First-principles data

Compound & Symmetry & Method & Result \\
\hline
triclinic CuS₂Br₆(12̄0) & P1̄, #2 & r2SCAN+rVV10 & workfunction 5.49 eV \\
tetragonal Mg₂HgCdSe₄ & I4̄2m, #121 & r2SCAN+rVV10, harmonic & lowest optical phonon frequency ω_opt(Γ) in r2SCAN (< 0 if imaginary) 36 cm^-1; highest Γ-point phonon frequency without LO-TO splitting (r2SCAN) 283 cm^-1; lowest r2SCAN vibrational frequency among modes that double the unit cell (negative for an imaginary mode) 25 cm^-1; r2SCAN most negative phonon frequency (0 if no imaginary modes) 0 cm^-1; highest frequency in the r²SCAN phonon dispersion 317 cm^-1; centre of gravity of the r²SCAN vibrational density of states 153 cm^-1 \\
tetragonal Tl₂CoF₅ & P4/mmm, #123 & r2SCAN & D_calc 6.45 g/cm^3; E_hull (compound itself excluded from the hull) 35 meV per atom \\
tetragonal CuGaBr₄ & P4̄2c, #112 & r2SCAN+rVV10 & D_calc 4.49 g/cm^3; E_hull (compound itself excluded from the hull) -27 meV per atom; cohesive energy (E_coh) 2.94 eV atom⁻¹ \\
Cr4GaAlC2 & P-6m2 & r2SCAN, harmonic & lowest optical phonon frequency ω_opt(Γ) in r2SCAN (< 0 if imaginary) 92 cm^-1; highest Γ-point phonon frequency without LO-TO splitting (r2SCAN) 659 cm^-1; lowest r2SCAN vibrational frequency among modes that double the unit cell (negative for an imaginary mode) 52 cm^-1; r2SCAN most negative phonon frequency (0 if no imaginary modes) 0 cm^-1; highest frequency in the r²SCAN phonon dispersion 695 cm^-1; centre of gravity of the r²SCAN vibrational density of states 339 cm^-1 \\
rhombohedral ordered Mg₀.₅Hg₀.₅Te & R3m, #160 & an optimally tuned hybrid (PBE-based, with a spin-orbit correction) & calculated direct–fundamental bandgap difference (optimally tuned hybrid functional) 0.00 eV \\
tetragonal thallium monoselenide & - & r2SCAN+rVV10 & net magnetization 0.00 μB/atom \\
phenacite-type zinc orthogermanate & - & HSE06 & κL along the highest-κL direction (BTE, HSE06, 300 K) 10.09 W m-1 K-1 \\
triclinic Ni₇PdSn₈ & P1̄, #2 & r2SCAN & modulus of rigidity (G) 49 GPa; elastic modulus (E) 129 GPa \\
rhombohedral YThAs₂ & R3̄m, #166 & isotropic Eliashberg theory in r2SCAN & superconducting critical temperature Tc (isotropic Migdal–Eliashberg, r2SCAN) 0.0 K \\
monoclinic Cu₂HgSnTe₂S₂ & C2, #5 & r2SCAN+rVV10 & bulk elastic modulus 61 GPa \\
tetragonal Mn₄RuAl₅ & P4/m, #83 & r2SCAN+DMFT at 600 K with a fixed double counting, paramagnetic, with an assumed rate for phonons & ρ(T = 600 K) calculated within DMFT 142 μΩ-cm; Seebeck coefficient S at T = 600 K from dynamical mean-field theory -2.7 μV/K \\